* FeNaBr$_{4}$ in P2$_{1}$2$_{1}$2$_{1}$: r2SCAN+U+rVV10 maximum local magnetic moment 3.89 μB, saturation magnetization 0.00 T, energy by which FM order is favored over the best competing order -8 meV per magnetic atom
* Fe$_{4}$BaO$_{7}$ in Pmmn: r2SCAN+U maximum local magnetic moment 3.75 μB, saturation magnetization 0.00 T, energy by which FM order is favored over the best competing order -227 meV per magnetic atom
* VCu$_{2}$S$_{2}$ in P6$_{3}$/mmc: r2SCAN+rVV10 maximum local magnetic moment 0.82 μB, saturation magnetization 0.00 T, absolute value of the spin polarization at E$_{F}$ 0.00 %, energy by which FM order is favored over the best competing order -25 meV per magnetic atom
* Mn$_{4}$SiO$_{10}$ in P4$_{2}$/mnm: r2SCAN+U maximum local magnetic moment 2.52 μB, saturation magnetization 0.00 T, energy by which FM order is favored over the best competing order -31.1 meV per magnetic atom
* IrNi$_{11}$ in P4/mmm: r²SCAN (remark: the magnetic order is undecided) maximum local magnetic moment 0.83 μB, saturation magnetization 0.78 T, absolute value of the spin polarization at E$_{F}$ 68 %, energy by which FM order is favored over the best competing order 4 meV per magnetic atom
* Hf$_{2}$CoO$_{5}$ in P6$_{3}$/mmc: r2SCAN+U maximum local magnetic moment 2.53 μB, saturation magnetization 0.00 T, energy by which FM order is favored over the best competing order -46 meV per magnetic atom
* Nb$_{2}$OTe$_{2}$ in P4/mmm: r2SCAN+rVV10 maximum local magnetic moment 0.37 μB, saturation magnetization 0.00 T, absolute value of the spin polarization at E$_{F}$ 0.00 %, energy by which FM order is favored over the best competing order -7 meV per magnetic atom
* La2NiMnO6 in Cc: r2SCAN+U maximum local magnetic moment 2.61 μB, saturation magnetization 0.00 T, energy by which FM order is favored over the best competing order -34 meV per magnetic atom; vs observed: La2NiMnO6 (double perovskite): ordered moment = 3 μB (ceramic, for Mn, neutron diffraction); La2NiMnO6 (double perovskite, P21/c): saturation moment per atom = 0.496 μB (ceramic, low temperature)
* Mn$_{3}$CuNaSe$_{4}$ in P$\bar{4}$3m: r²SCAN maximum local magnetic moment 4.29 μB, saturation magnetization 0.00 T, energy by which FM order is favored over the best competing order -91 meV per magnetic atom
* IrHfPtO$_{6}$ in P2$_{1}$/c: r²SCAN maximum local magnetic moment 0.07 μB, saturation magnetization 0.02 T, absolute value of the spin polarization at E$_{F}$ 11 %
* GaNiMn$_{2}$ in I4/mmm: r²SCAN (remark: the magnetic order is undecided) maximum local magnetic moment 3.59 μB, saturation magnetization 0.00 T, absolute value of the spin polarization at E$_{F}$ 0.00 %, energy by which FM order is favored over the best competing order -1 meV per magnetic atom
* RuMnBaH$_{6}$ in P6$_{3}$mc: r²SCAN maximum local magnetic moment 3.75 μB, saturation magnetization 0.00 T, energy by which FM order is favored over the best competing order -8 meV per magnetic atom
* Al$_{5}$GaMn$_{3}$ in P4/nmm: r²SCAN maximum local magnetic moment 3.26 μB, saturation magnetization 0.00 T, absolute value of the spin polarization at E$_{F}$ 0.00 %, energy by which FM order is favored over the best competing order -37.4 meV per magnetic atom
* NiBa in P6$_{3}$/mmc: r²SCAN (remark: the magnetic order is undecided) maximum local magnetic moment 0.34 μB, saturation magnetization 0.00 T, absolute value of the spin polarization at E$_{F}$ 0.00 %, energy by which FM order is favored over the best competing order -0.8 meV per magnetic atom
* RuMn$_{3}$Si$_{4}$ in R3: r²SCAN maximum local magnetic moment 2.47 μB, saturation magnetization 0.84 T, absolute value of the spin polarization at E$_{F}$ 76 %, energy by which FM order is favored over the best competing order 28 meV per magnetic atom
* VGd in P$\bar{3}$m1: r²SCAN (remark: the magnetic order is undecided) maximum local magnetic moment 7.58 μB, saturation magnetization 1.85 T, absolute value of the spin polarization at E$_{F}$ 5 %, energy by which FM order is favored over the best competing order 1 meV per magnetic atom